First-principles data

When a Si dangling bond (backed by three Si) near the interface of HfSiO4 on Si(001) (0.5 Å into the Si from interface 2, the lower (001) face of Si against HfSiO4, total charge 0, reaction: Si-F + H2O → Si-OH + HF) is calculated with r2SCAN+rVV10 (remark: one path at one site in one model; an end point may not be fully relaxed; not checked against measurements), the forward barrier is 0.58 eV, the reverse barrier is 0.60 eV and the reaction energy (final less initial state) is -0.02 eV.

We ran r²SCAN on an O-vacancy defect near the SiO$_2$/Si(001) interface, structure 3 (0.1 Å into the amorphous SiO2 from interface 1, total charge 0, reaction: Si-Si + H2O → Si-OH + H-Si) (remark: one path at one site in one model; not checked against measurements) and found that its forward barrier is 1.75 eV, its reverse barrier is 2.42 eV and its reaction energy (final less initial state) is -0.67 eV.

When a Si₂Ge-back-bonded Ge dangling bond near the interface of SiO$_2$ with strain-free Si$_{0.25}$Ge$_{0.75}$(001) (0.9 Å into the Si0.25Ge0.75 from interface 1, total charge 0, reaction: Ge• + HF → Ge-F + H) is calculated with LC-ωPBE (remark: one path at one site in one model; the released atom ends up bonded, not free; an end point may not be fully relaxed; not checked against measurements), the forward barrier is 1.62 eV.

We ran r²SCAN on host Zn-O bond close to the interface of an amorphous HfO$_2$ film on amorphous InGaZn$_4$O$_7$ (1.9 Å into the amorphous InGaZn4O7 from interface 2, total charge 0, reaction: Zn-O + H2O → Zn-OH + H-O) (remark: one path at one site in one model; the top is that of the reactants' approach, before the bond breaks; not checked against measurements) and found that its forward barrier is 0.84 eV and its reverse barrier is 0.37 eV.

When a vacant O site near the interface of (001)-oriented monoclinic HfO$_2$ on amorphous SiO$_2$ (6.0 Å into the amorphous SiO2 from interface 1, total charge 0, reaction: Si-Si + NH3 → Si-NH2 + H-Si) is calculated with r²SCAN (remark: one path at one site in one model; not checked against measurements), the forward barrier is 1.91 eV, the reverse barrier is 2.25 eV and the reaction energy (final less initial state) is -0.34 eV.

We ran HISS on a Si dangling bond (backed by three Si, a model of the Pb1 centre) near the interface of Si$_4$O$_5$N$_2$/Si(001) interface (1.0 Å into the Si from interface 2, total charge 0, reaction: Si-F → bare Si + F in a nearby bond) (remark: one path at one site in one model; the bonds that change differ from those named; may include a change elsewhere in the stack; not checked against measurements) and found that its forward barrier is 2.63 eV.

When a Ge dangling bond (backed by two Si and one Ge) near the interface of SiO2 on relaxed Si0.5Ge0.5(001) (0.5 Å into the Si0.5Ge0.5 from interface 2, total charge 0, reaction: Ge• + HCl → Ge-Cl + H) is calculated with r2SCAN+rVV10 (remark: one path at one site in one model; a route with other bond changes is lower; the released atom ends up bonded, not free; not checked against measurements), the forward barrier is 0.49 eV and the reverse barrier is 1.19 eV.

When oxygen vacancy near the Al$_2$O$_3$/Si(001) interface (6.7 Å into the amorphous Al2O3 from interface 1, the upper (001) face of Si against Al2O3, total charge +1, reaction: H in the O vacancy → the vacancy + H on a nearby anion) is calculated with r²SCAN (remark: one path at one site in one model; not checked against measurements), the forward barrier is 2.37 eV, the reverse barrier is 0.21 eV and the reaction energy (final less initial state) is 2.16 eV.

We ran HISS on a Ge dangling bond back-bonded to three Ge atoms near the Al$_2$O$_3$/Ge(001) interface (0.7 Å into the Ge from interface 1, the upper (001) face of Ge against Al2O3, total charge 0, reaction: Ge-H → bare Ge + H on a nearby anion) (remark: one path at one site in one model; not checked against measurements) and found that its forward barrier is 0.13 eV, its reverse barrier is 1.37 eV and its reaction energy (final less initial state) is -1.24 eV.

We ran HISS on a Si dangling bond (backed by one Ge, one O and one Si) near the interface of HfO2/SiO2 on Si0.5Ge0.5(001) strained to Si (0.4 Å into the Si0.5Ge0.5 from interface 4, the lower (001) face of Si0.5Ge0.5 against SiO2, total charge 0, reaction: Si-H + H2O → Si-OH + H2) (remark: one path at one site in one model; the molecule starts bonded to another atom; not checked against measurements) and found that its forward barrier is 2.59 eV.

We ran r2SCAN+rVV10 on a regular Si-N bond near the interface of nitrided SiO2 on the polar faces of 4H-SiC (1.6 Å into the amorphous SiO2 from interface 1, the Si face, (0001), of 4H-SiC against nitrided SiO2, total charge 0, reaction: Si-N + H2 → Si-H + H-N) (remark: one path at one site in one model; may include a change elsewhere in the stack; not checked against measurements) and found that its forward barrier is 2.22 eV, its reverse barrier is 1.33 eV and its reaction energy (final less initial state) is 0.89 eV.

We ran r²SCAN on near-interface regular oxygen atom, a-Al$_2$O$_3$ on a-InGaZn$_4$O$_7$ (3.0 Å into the amorphous Al2O3 from interface 1, total charge +1, reaction: O-H → H on another O, sought towards the channel's middle) (remark: one path at one site in one model; the top is that of the reactants' approach, before the bond breaks; not checked against measurements) and found that its forward barrier is 0.32 eV and its reverse barrier is 1.62 eV.

When an O vacancy near the interface of orthorhombic HfO2(100) on amorphous Al2O3 (0.7 Å into the amorphous Al2O3 from interface 1, total charge +1, reaction: H in the O vacancy → the vacancy + H on a nearby anion) is calculated with HSE06 (remark: one path at one site in one model; an end point may not be fully relaxed; not checked against measurements), the forward barrier is 3.53 eV.

We ran HISS on an As DB with three Ga back bonds near the HfO$_2$/(110) GaAs interface (1.2 Å into the GaAs from interface 2, the lower (110) face of GaAs against HfO2, total charge 0, reaction: As• + H2O → As-OH + H) (remark: one path at one site in one model; the released atom ends up bonded, not free; an end point may not be fully relaxed; more than one step, with one saddle converged; the path dips below its start; not checked against measurements) and found that its forward barrier is 2.25 eV.

We ran HISS on nitrogen vacancy (V_N) in the vicinity of the HfO$_2$/GaN(0001) interface (1.5 Å into the GaN from interface 1, the Ga face, (0001), of GaN against HfO2, total charge +1, reaction: the N vacancy + H2 → 2 H on its cations) (remark: one path at one site in one model; the start was held apart, and is no minimum; a doubtful saddle; may include a change elsewhere in the stack; no saddle lies above both ends; the climb out of an intermediate well exceeds this barrier; more than one step, with one saddle converged; not checked against measurements) and found that its forward barrier is 0.00 eV.

We ran r²SCAN on Si DB with Si_2O backbonding near the HfO$_2$/Si(001) interface (0.4 Å into the Si from interface 1, the upper (001) face of Si against HfO2, total charge 0, reaction: Si-H + HF → Si-F + H2) (remark: one path at one site in one model; not checked against measurements) and found that its forward barrier is 0.65 eV, its reverse barrier is 1.67 eV and its reaction energy (final less initial state) is -1.03 eV.